Calculated properties

With r2SCAN+U, we obtain for Magnéli phase V6O11 a lowest optical vibration of 122 cm⁻¹.
With r2SCAN+rVV10, we obtain for InSiSe3 in P-31m, trigonal a lowest optical vibration of 50 cm⁻¹ and a highest vibration at Γ, with the longitudinal shift of 544 cm⁻¹.
Calculations on CuMoO4-III in P-1, triclinic with r2SCAN+U yield a lowest optical vibration of 105 cm⁻¹.
Calculations on SiSe in Cmc21, orthorhombic with r2SCAN+D4 yield a lowest optical vibration of 59 cm⁻¹, a highest vibration at Γ, with the longitudinal shift of 527 cm⁻¹, a total width of the hyperbolic ranges of 64.1 cm⁻¹ and a lowest polar vibration of 59 cm⁻¹.
With r2SCAN+rVV10, we obtain for Ba3NbO6 in P1 a lowest optical vibration of 77 cm⁻¹.
Calculations on SmInS3 in Pnma with r2SCAN+rVV10 yield a lowest optical vibration of 45 cm⁻¹ and a highest vibration at Γ, with the longitudinal shift of 342 cm⁻¹.
With r2SCAN+rVV10, we obtain for NaInSe2 in I-42d, tetragonal a lowest optical vibration of 53 cm⁻¹ and a highest vibration at Γ, with the longitudinal shift of 253 cm⁻¹.
Calculations on Cu3TiO4 in P2/m, monoclinic with r2SCAN+U yield a lowest optical vibration of 22 cm⁻¹.
With r2SCAN+U, we obtain for Zn3ScMo2O8 in P-1, triclinic a lowest optical vibration of 81 cm⁻¹.
With r2SCAN+rVV10, we obtain for DyInO3 in P63cm a lowest optical vibration of 63 cm⁻¹, a highest vibration at Γ, with the longitudinal shift of 653 cm⁻¹, a total width of the hyperbolic ranges of 262 cm⁻¹ and a lowest polar vibration of 122 cm⁻¹.
With r2SCAN+U, we obtain for BiMnVO5 in P-1, triclinic a lowest optical vibration of 61 cm⁻¹.
Calculations on BaMo4O8(PO4)2 in I-42m, tetragonal with r2SCAN+U yield a lowest optical vibration of 66 cm⁻¹, a highest vibration at Γ, with the longitudinal shift of 1081 cm⁻¹ and a width of negative permittivity between 770 and 1250 cm⁻¹ of 87.6 cm⁻¹.
Calculations on Sr2NiMoO6 in I4/m, tetragonal with r2SCAN+U yield a lowest optical vibration of 35 cm⁻¹.
Calculations on Mn2InCr3Se8 in R-3m, rhombohedral with r²SCAN yield a lowest optical vibration of 66 cm⁻¹.
Calculations on CaAl2O4 in P21, monoclinic with r2SCAN+rVV10 yield a lowest optical vibration of 91 cm⁻¹, a highest vibration at Γ, with the longitudinal shift of 949 cm⁻¹, a total width of the hyperbolic ranges of 437 cm⁻¹ and a lowest polar vibration of 91 cm⁻¹.
Calculations on CaLaCrVO6 in Pc with r2SCAN+U yield a lowest optical vibration of 93 cm⁻¹.